Computed values

At the PBEsol on HSE06 geometries level, interstitial H (charge +1; 3.3 Å into the amorphous SiO2 from the interface; nearest its centre are H at 0.0 Å, O at 1.0 Å and Si at 2.3 Å) in a stack of all-amorphous Al2O3-on-SiO2 stack (remark: atoms' shifts narrowly missed their lab check; one small model of the interface) shows an initial-state O 1s binding-energy shift caused by the defect (one atom 3.2 Å from the defect's centre) of 0.72 eV, an initial-state O 1s binding-energy shift caused by the defect (one atom 3.3 Å from the defect's centre, the lower in value of 2 sorts there) of 0.70 eV, an initial-state O 1s binding-energy shift caused by the defect (one atom 3.3 Å from the defect's centre, the higher in value of 2 sorts there) of 1.12 eV, an initial-state O 1s binding-energy shift caused by the defect (one atom 3.4 Å from the defect's centre, the 3rd highest in value of 3 sorts there) of 0.68 eV, an initial-state O 1s binding-energy shift caused by the defect (one atom 3.4 Å from the defect's centre, the 2nd highest in value of 3 sorts there) of 1.19 eV and an initial-state O 1s binding-energy shift caused by the defect (one atom 3.4 Å from the defect's centre, the highest in value of 3 sorts there) of 1.29 eV.

According to PBEsol on HSE06 geometries, an O vacancy with added F (charge 0; spin moment 1 μB; 1.0 Å into the amorphous SiO2 from the interface at the Ga face (0001) of GaN; nearest its centre are F at 0.0 Å, Si at 1.7 Å and Ga at 2.1 Å) in a stack of SiO2 on polar GaN surfaces (remark: atoms' shifts narrowly missed their lab check; one small model of the interface) has an initial-state O 1s binding-energy shift caused by the defect (one atom 3.6 Å from the defect's centre) of 0.17 eV, an initial-state O 1s binding-energy shift caused by the defect (one atom 3.7 Å from the defect's centre) of 0.09 eV and an initial-state N 1s binding-energy shift caused by the defect (one atom 3.7 Å from the defect's centre) of -0.21 eV.